Computed values

BI_ads on molybdenum (110) | rev-vdW-DF2 (remark: some starts fell apart, so it may be short-lived) | net Bader charge on the adsorbate -0.72 e | work function change on adsorption (one adsorbate per 1.12 nm²) -0.14 eV | highest harmonic wavenumber of the adsorbate 668 cm-1
non-crystalline In–Ga–Zn oxide with [In]:[Ga]:[Zn] = 3:2:1, O atom (bonded to 3 In; to 4 In without the defect; 3.38 Å from the defect) at an O vacancy holding one H (charge -1; as H on metal; the missing O was bonded to 2 In and 2 Ga; nearest metals In at 2.0 Å, In at 2.3 Å, Ga at 2.3 Å, Ga at 2.3 Å and In at 2.9 Å) | HSE06 on r2SCAN geometries (remark: such values missed their lab check; a learned potential made the glass; it may ionize in a larger cell; metals trap two of the electrons, and in HSE06 such forms are almost never as stable as charge +1) | quadrupole coupling C_Q of ¹⁷O 4.37 MHz
Mn_2 cluster on monolayer WSe2, lowest-lying isomer found, unreacted with the support | rev-vdW-DF2 (remark: the same calculation in r2SCAN+rVV10 missed its lab check) | binding energy per atom against isolated adatoms (positive if bound) 0.49 eV | energy to detach one atom as an isolated adatom 0.98 eV | binding energy per atom against free atoms (positive if bound) 0.94 eV
the aqueous reaction H3PO4 + Si(OH)3(SiH3) → Si(OH)3(OP(O)(OH)2) + SiH4, undissociated molecules at 1 mol/L in pure water, no explicit solvent | r2SCAN-D4/SMD//B3LYP-D4 (remark: checked against only a few measurements) | Gibbs energy of reaction at 25 °C -116.1 kJ/mol
an adlayer of Cp on N-terminated ε-TaN(10-11), 1.12 nm² cell | r2SCAN+rVV10//rev-vdW-DF2 (remark: not checked against measurements; a forced packing, past saturation) | mean formation energy per adsorbate (4.5 per nm², against CH4(g) and H2(g)) 5.64 eV
gaseous InF2I⁻, doublet, anion of: difluoroiodoindium | ωB97X-D3(BJ) | Hirshfeld charge on the In atom 0.28 e | Hirshfeld charge on each F atom -0.45 e | Hirshfeld charge on the I atom -0.39 e | Hirshfeld spin population on the In atom 0.69 | Hirshfeld spin population on each F atom 0.07 | Hirshfeld spin population on the I atom 0.17
the reaction RhO(EtCp)* → RhO* + (EtCp)* on Rh(111) | optB88-vdW//rev-vdW-DF2 (remark: this method puts whole depositions too far uphill) | reaction energy (each species adsorbed separately) 0.28 eV
a-HfO2 slab with 6.7 surface OH per nm², reaction O-H* + HfCl4 → O-HfCl3* + HCl at a full inhibitor layer of 2,2,6,6-tetramethyl-3,5-heptanedione (enol) (bound by Hthd + OH* → C11H19O2* + H2O; 1.7 per nm²), in-plane cell area 1.19 nm², pressure of the gas 10 Pa | transition-state theory on rev-vdW-DF2//r2SCAN+rVV10 (remark: not checked against measurements; a surface atom is drawn up, over an unknown barrier; an unconfirmed saddle; one patch of a glass that a learned potential made; with estimated vibrations) | log10 of the rate constant of the reaction from the adsorbed state in s⁻¹ (250 °C) 2.4
elementary step CCH2CH2CCCH2CHC* + O* → CCH2CH2CCCHCHC* + OH* on Ru(0001) | optB88-vdW//rev-vdW-DF2 (remark: not checked against measurements) | reaction energy (each species adsorbed separately) 0.64 eV
baddeleyite (ZrO2), La_{Zr} center, charge +1, spin 1, about C1 symmetry, nucleus: Zr with 7 O at 2.03 to 2.33 Å, 3.96 Å from the atom with the most spin | HSE06 (remark: a lower, rearranged state exists; the isotropic part lacks core polarization) | axial ⁹¹Zr hyperfine coupling b (A∥ = a + 2b) -2.08 MHz
monoclinic (P21/c) HfO2 with In on 6.25% of the cation sites and compensating vacancies on 1.56% of the O sites, stress-free, one quasi-random Hf30In2O63 cell | HSE06 on r2SCAN+rVV10 geometries (remark: not checked against measurements) | highest filled level relative to the polar Pca21 phase's (aligned at the anions) 0.04 eV | lowest empty level relative to the polar Pca21 phase's (aligned at the anions) -0.09 eV
titanium silicide Ti5Si3 in P6_3/mcm, V_{Ti} center, m2m site (multiplicity 6) | PBEsol + dilute-defect thermodynamics (remark: the same calculation in r2SCAN missed its lab check on diffusion in compounds) | effective (Arrhenius) formation energy at 300 °C (stoichiometric crystal) 3.60 eV | effective (Arrhenius) formation energy at 300 °C (0.2 at.% excess Si) 2.73 eV | effective (Arrhenius) formation energy at 300 °C (0.2 at.% excess Ti) 4.14 eV
a-InGaZnO4, O atom (bonded to 2 Ga and 1 Zn; 2.88 Å from the defect) at interstitial H (charge -1; as H on metal; nearest metals In at 2.1 Å, In at 2.1 Å, Zn at 2.7 Å, Ga at 2.7 Å and In at 2.7 Å) | r2SCAN (remark: such values missed their lab check; a learned potential made the glass; usually not the lowest form at this charge) | quadrupole coupling C_Q of ¹⁷O 3.79 MHz | field-gradient asymmetry η 0.22
aqueous-phase hydrolysis by H2O of the Si–O bond of the SiO_xN_y model cluster Si(OSiH3)2(NH2)-OSiH3, associative reaction in pure water with 3 more waters included explicitly, alternative to the lowest route found | ωB97M-V/C-PCM//B3LYP-D4 (remark: this method missed its lab check) | Gibbs energy barrier at 25 °C (largest rise from the reactants or any minimum reached first) 90.1 kJ/mol
clean MgO(100), etch step Cl2(g) → Cl (on 1 Mg) + Cl (on 1 O) (Cl2 breaking its Cl-Cl bond), 1.41 nm² surface cell | r2SCAN+rVV10 (remark: not checked against measurements; a lower path may exist) | activation barrier (from the adsorbed state) 0.89 eV | transition-state energy (relative to the separated reactants) 0.15 eV | reverse barrier 0.20 eV
electron-impact fragmentation of GaH2I gas into the cation GaHI⁺ and the atomic anion H⁻ | CCSD(T)//ωB97X-D3(BJ) (remark: not checked against measurements) | thermochemical threshold energy at 0 K 9.71 eV
Ga-Zn-O in the amorphous phase (Ga:Zn at. ratio 1:2), O atom (neighbours Zn at 1.89 Å (which has 3 O), Ga at 1.93 Å (4 O), Zn at 2.02 Å (4 O), Zn at 2.31 Å (5 O); 2.36 Å from the defect) at an O vacancy (charge +1; the missing O was bonded to 1 Ga and 2 Zn; nearest metals Ga at 1.8 Å, Zn at 2.1 Å, Zn at 2.3 Å, Zn at 3.2 Å and Ga at 3.4 Å) | LAK on r2SCAN geometries (remark: a learned potential made the glass; it may ionize in a larger cell; this form is never the stable one in HSE06) | net s spin on the atom (in its PAW sphere) 0.012 electrons | net p spin on the atom (in its PAW sphere) 0.058 electrons
cassiterite (SnO2), B diffusing interstitially, path: the lowest for long-range travel along one line, charge +3 | r2SCAN (remark: not checked against measurements) | migration barrier 0.98 eV | migration volume (positive if pressure raises the barrier) 1.2 Å³ | slope of the migration barrier with tensile biaxial strain in the (001) plane -70 meV/% | slope of the migration barrier with tensile strain under uniaxial stress along [100] (minimum over orientations) -51 meV/% | slope of the migration barrier with tensile strain under uniaxial stress along [100] (maximum over orientations) 23 meV/%
pristine Si–Co–Si trilayer-terminated CoSi2(111), reaction Hf(NMe2)4 → Hf(NMe2)3* + NMe2* (Hf(NMe2)4 = tetrakis(dimethylamido)hafnium), 1.10 nm² supercell | RPBE//r2SCAN+rVV10 (remark: not checked against measurements) | reaction energy (from the separated reactants to the adsorbed products) 0.14 eV
aqueous [Zn(C2H4NO2)2(H2O)2], octahedral, singlet, ligand bound by 2 amine N and 2 carboxyl O; ligand, in any protonation state: glycinate | B3LYP-D4/C-PCM with no outer waters | bond length from Zn to the ligand's amine N 2.113 Å | bond length from Zn to the ligand's carboxyl O 2.122 Å | bond length from Zn to water 2.236 Å
SiO2 on Si3N4, Si atom (bonded to 4 N at 1.67 to 1.82 Å; 3.1 Å from the defect's centre; 6.9 Å into the amorphous Si3N4 from the interface) at an N vacancy (charge +1; 4.6 Å into the amorphous Si3N4 from the interface) in a stack | r2SCAN ΔSCF on HSE06 geometries (remark: atoms' shifts narrowly missed their lab check; one small model of the interface; the frozen core made Si's shifts 12% too large in test molecules; not converged with the cell's size) | core-level Si 2p binding-energy shift (relative to the mean line inside the amorphous Si3N4 without the defect) 0.58 eV
zinc-blende SiGe in F-43m, Ni_{Si} center, ordered compound, not a random alloy, M_tot(q = 0) = 2 μB, M_tot(q = -1) = 1 μB | DD-r2SCAN (remark: the same atoms are lower as another defect; the spin is unsure) | transition level above valence band (0/-1) 0.45 eV | transition level below conduction band (0/-1) 0.64 eV
β-Si3N4(0001) surface with 6.0 NH2 and 6.0 NH groups per nm², C atom (in C13H17HfO; bonded to 3 C and Hf; one of 2 alike) of the adsorbed product of the step N-H* + Hf(MeCp)2Me(OMe) → N-Hf(MeCp)2(OMe)* + CH4, adsorbed at a surface density of 0.67 × 10¹⁴ per cm² | PBEsol ΔSCF on r2SCAN+rVV10 geometries (remark: not checked against measurements; the product may have lower forms) | core-level C 1s binding-energy shift (relative to C bonded to 3 C and Hf in gaseous Hf(MeCp)2Me(OMe)) -0.94 eV
La,Nb-codoped polar orthorhombic HfO2 (Pca2₁) with 3.12% La and 3.12% Nb on the cation sites, stress-free, single Hf30LaNbO64 special quasirandom structure, collective polarization reversal through the nonpolar tetragonal intermediate | r2SCAN+rVV10 (remark: not checked against measurements) | switching barrier 72.1 meV per formula unit | energy of the reversed state relative to the start, with the dopants left in place -3.9 meV per formula unit | spontaneous polarization (half the charge switched along c) 53.3 μC/cm²
gas-phase dissociative electron attachment e⁻ + CF3OCF=CF2 → CF2CFO + CF3⁻, parent molecule: perfluoro(methyl vinyl ether) | PBE0-D3(BJ)//ωB97X-D3(BJ) (remark: not checked against measurements) | thermochemical threshold energy at 0 K 0.65 eV
non-crystalline In–Ga–Zn oxide with [In]:[Ga]:[Zn] = 2:1:1, nearest metal to an H on metal at interstitial H (charge -1) | r2SCAN ΔSCF (remark: not checked against measurements; a learned potential made the glass; without the cell's charged background, about 0.2 eV higher per unit of positive charge; some sites include a lasting rearrangement of the glass; most sites probably have a lower form) | core-level Ga 2p binding-energy shift (relative to its element's mean in the defect-free film, mean over 7 sites where that is Ga) -0.03 eV | core-level Ga 2p binding-energy shift (relative to its element's mean in the defect-free film, lowest of 7 sites where that is Ga) -0.32 eV | core-level Ga 2p binding-energy shift (relative to its element's mean in the defect-free film, highest of 7 sites where that is Ga) 0.28 eV | core-level Ga 2p binding-energy shift (relative to its element's mean in the defect-free film, mean over the 3 sites where it's bonded to 3 O and 1 H) -0.05 eV | core-level Ga 2p binding-energy shift (relative to its element's mean in the defect-free film, mean over the 4 sites where it's bonded to 4 O and 1 H) -0.02 eV | core-level In 3d binding-energy shift (relative to its element's mean in the defect-free film, mean over 10 sites where that is In) -0.17 eV
CuAl intermetallic in C2/m, Ru_{Al} center, Al site, Wyckoff position 2d, β = 125° | RPBE (remark: not checked against measurements) | formation energy relative to that of Ru's most stable site (extreme Cu-rich limit, where a native defect costs no energy) 1.26 eV | formation energy relative to that of Ru's most stable site (extreme Al-rich limit, where a native defect costs no energy) 2.05 eV | formation energy relative to that of Ru's most stable site (chemical potentials midway between their two extremes) 1.65 eV
gas-phase dissociation Zr(NMe2)(OH) → Zr(NMe2) + OH | r2SCAN-D4//ωB97X-D3(BJ) (remark: not checked against measurements; a ground state's spin is unsure) | bond dissociation energy at 0 K 5.50 eV
SiO2 on 4H-SiC(1-100), interstitial H (charge -1; 0.6 Å into the amorphous SiO2 from the interface; nearest its centre are H at 0.0 Å, O at 1.0 Å and C at 1.9 Å) in a stack | PBEsol on HSE06 geometries (remark: atoms' shifts narrowly missed their lab check; one small model of the interface; the H stays a proton, with its electrons on the stack's own atoms) | initial-state O 1s binding-energy shift caused by the defect (one atom 3.3 Å from the defect's centre, the lower in value of 2 sorts there) -1.04 eV | initial-state O 1s binding-energy shift caused by the defect (one atom 3.3 Å from the defect's centre, the higher in value of 2 sorts there) -0.43 eV | initial-state Si 2p binding-energy shift caused by the defect (one atom 3.4 Å from the defect's centre) -0.42 eV
the aqueous cleavage of the Si-N bond of Si(OH)3-NHSiH3 (a cluster model of silicon nitride) by F⁻ with NH4⁺, 3 further explicit waters, etchant at 1 mol/L, its parts already together, associative path | ωB97M-V/C-PCM//B3LYP-D4 (remark: this method missed its lab check; ωB97M-V's Si-N barriers are far below those from measured etch rates) | Gibbs energy barrier at 25 °C (largest rise from the reactants or any minimum reached first) 39.8 kJ/mol | log10 of the Eyring rate per bond in s⁻¹ (25 °C, 1 mol/L of preassociated etchant) 5.8
interstitial H in amorphous In-Ga-Zn oxide (In:Ga:Zn = 1:4:1), 174-atom sample no. 6 | r2SCAN + transition-state theory (remark: a learned potential made the glass; the activation energy is too high, to judge by measurements) | log10 of the defect's diffusivity in cm²/s (charge +1, at 100 °C) -20.5 | log10 of the defect's diffusivity in cm²/s (charge +1, at 200 °C) -16.3 | log10 of the defect's diffusivity in cm²/s (charge +1, at 300 °C) -13.6 | log10 of the defect's diffusivity in cm²/s (charge +1, at 400 °C) -11.7
gas-phase reaction WOF4 → WF4 + O | ωB97M-V//PBE0-D3(BJ) (remark: not checked against measurements) | reaction enthalpy at 298 K 666.0 kJ/mol